DFT results

formula & case & functional & remark & ΔE for filling V_O with ½Cl2 (q = 0 → +1, E_F = E_CBM, negative if favorable) [eV] & ΔE for filling V_O with ½Cl2 (q = +2 → +1, E_F = E_CBM, negative if favorable) [eV] \\
\hline
substitutional Cl at the O site in amorphous InGaZnO4 quenched at 3 K/ps & O site, original bond lengths 1.99 Å (Zn), 2.03 Å (In), 2.05 Å (In) & DD-PBE0 & a learned potential made the glass; not checked against measurements; one site in one model & -1.11 & -2.77 \\